{"compound": "SnAg2SiS4", "space_group": "Pmn21", "method": "HSE", "calculated energy band gap [eV]": 2.43}
{"compound": "Sn2Ag4La", "space_group": "P42/mnm", "method": "r²SCAN", "calculated energy band gap [eV]": 0.00}
{"compound": "NaKSO4", "space_group": "P3m1", "method": "HSE", "calculated energy band gap [eV]": 7.08}
{"compound": "BaNbO16I5", "space_group": "Cc", "expt.": "band gap 3.64 eV", "method": "HSE", "calculated energy band gap [eV]": 4.27}
{"compound": "Na4CdUO6", "space_group": "C2/m", "method": "HSE", "calculated energy band gap [eV]": 3.81}
{"compound": "SrBaNBr", "space_group": "R3m", "method": "HSE", "calculated energy band gap [eV]": 2.71}
{"compound": "LuNa2F6", "space_group": "P1", "method": "HSE", "calculated energy band gap [eV]": 2.44}
{"compound": "C12H15N3S", "space_group": "P-1", "method": "HSE", "calculated energy band gap [eV]": 3.83}
{"compound": "Ga6Zn6Y", "space_group": "Immm", "method": "r²SCAN", "calculated energy band gap [eV]": 0.00}
{"compound": "Ta3MnSe8", "space_group": "Imm2", "method": "HSE", "calculated energy band gap [eV]": 0.00}
{"compound": "MnLaBaSe4", "space_group": "Cmcm", "method": "HSE", "calculated energy band gap [eV]": 0.00}
{"compound": "Ru4Zr3Sb", "space_group": "R-3m", "method": "r²SCAN", "calculated energy band gap [eV]": 0.00}
{"compound": "RhCrBr6", "space_group": "C2", "method": "HSE", "calculated energy band gap [eV]": 2.68}
{"compound": "In3AlTe4", "space_group": "Pmn21", "method": "r2SCAN+rVV10", "calculated energy band gap [eV]": 0.00}
{"compound": "Fe3Si4", "space_group": "C2/m", "method": "r²SCAN", "calculated energy band gap [eV]": 0.00}
{"compound": "Np4CaO12", "space_group": "C2/m", "method": "HSE", "calculated energy band gap [eV]": 2.52}
{"compound": "Pu2InK3O9", "space_group": "P-3m1", "method": "r²SCAN", "calculated energy band gap [eV]": 0.90}
{"compound": "PuPO", "space_group": "Cmcm", "method": "HSE", "calculated energy band gap [eV]": 0.00}
{"compound": "SrMnAs2O8", "space_group": "C2/m", "method": "HSE", "calculated energy band gap [eV]": 3.47}
{"compound": "BaPt2Au4", "space_group": "I4/mmm", "method": "r²SCAN", "calculated energy band gap [eV]": 0.00}
{"compound": "AgCsBr6", "space_group": "P-1", "method": "HSE", "calculated energy band gap [eV]": 0.86}
{"compound": "PtPd2V", "space_group": "I4/mmm", "method": "r²SCAN", "calculated energy band gap [eV]": 0.00}
{"compound": "CuSeO4", "space_group": "C2221", "method": "HSE", "calculated energy band gap [eV]": 3.78}
{"compound": "Ba7As3", "space_group": "P63mc", "method": "HSE", "calculated energy band gap [eV]": 0.00}